First-principles data

P63mc AlN(10-10) on F-43m ZnTe(100); r2SCAN+rVV10; ideal work of separation: 0.861 J m-2; shortest interatomic distance across the interface: 1.97 Å; interfacial dipole energy: -0.318 eV
SrF2 (110) [Fm-3m] deposited on TiS3 (001) [P21/m], fit 2; r2SCAN+rVV10; ideal work of separation: 0.280 J m-2; shortest interatomic distance across the interface: 3.10 Å; interfacial dipole energy: -0.194 eV
MgI2 (0001) [P-3m1] deposited on BaMg2Sb2 (0001) [P-3m1]; r2SCAN+rVV10; ideal work of separation: 0.206 J m-2; shortest interatomic distance across the interface: 3.39 Å; interfacial dipole energy: -0.473 eV
Nb3Sn (111) [Pm-3n] deposited on ZrO2 (101) [P42/nmc]; r2SCAN+rVV10 (remark: this method failed a lab check: work of separation); ideal work of separation: 1.92 J m-2
Al (100) [Fm-3m] deposited on ZrN (100) [Fm-3m]; r2SCAN+rVV10; ideal work of separation: 1.66 J m-2; shortest interatomic distance across the interface: 2.12 Å; contact potential difference V_CPD: 2.34 eV
Ho (0001) [P63/mmc] deposited on AlN (0001)A [P63mc]; r2SCAN+rVV10 (remark: this method failed a lab check: work of separation); ideal work of separation: 3.52 J m-2
GaN (11-20) [P63mc] deposited on Y2MoO6 (010) [C2/c], fit 2; r2SCAN+rVV10; ideal work of separation: 2.34 J m-2; shortest interatomic distance across the interface: 1.82 Å; interfacial dipole energy: 0.0647 eV
KF (100) [Fm-3m] deposited on RbF (100) [Fm-3m]; r2SCAN+rVV10; ideal work of separation: 0.200 J m-2; shortest interatomic distance across the interface: 2.85 Å; interfacial dipole energy: -0.0604 eV
Pt (111) [Fm-3m] deposited on NiSi2 (111) [Fm-3m]; r2SCAN+rVV10; ideal work of separation: 4.07 J m-2; shortest interatomic distance across the interface: 2.24 Å; contact potential difference V_CPD: 1.19 eV
P63/mmc Ti(0001) on C2/m In2Ge2O7(010), fit 3; r2SCAN+rVV10 (remark: this method failed a lab check: work of separation); ideal work of separation: 4.01 J m-2
Fm-3m NaF(100) on R-3m Ca2AsI(10-14); r2SCAN+rVV10; ideal work of separation: 0.530 J m-2; shortest interatomic distance across the interface: 2.33 Å; interfacial dipole energy: -1.79 eV
Mo (110) [Im-3m] deposited on Cu3Ge (100) [Pmmn]; r2SCAN+rVV10; ideal work of separation: 3.73 J m-2; shortest interatomic distance across the interface: 2.48 Å; contact potential difference V_CPD: -0.236 eV